Simulation summary

Crystal, Symmetry, Functional, Result, experiment
SrLiAs, P-6m2, r²SCAN, "high-frequency dielectric constant ε∞ 7.58; lowest optic-mode frequency ω_opt,min 98 cm^-1; highest optical phonon frequency for q → 0 including the nonanalytic term 421 cm^-1; frequency of Sr vibrating in phase with its periodic images 99 cm^-1", -
BiLa3O6, P-3m1, HSE06, high-frequency dielectric constant ε∞ 4.80; lowest Γ-point optical vibrational wavenumber 30 cm^-1; highest optical phonon frequency for q → 0 including the nonanalytic term 548 cm^-1, -
V2O5, P4/nmm, r²SCAN, high-frequency dielectric constant ε∞ 5.52, V2O5 (Pmmn): electronic permittivity 4
NaTl2InF6, Fm-3m, HSE06, high-frequency dielectric constant ε∞ 2.64; lowest Γ-point optical vibrational wavenumber -32 cm^-1; highest optical phonon frequency for q → 0 including the nonanalytic term 499 cm^-1, -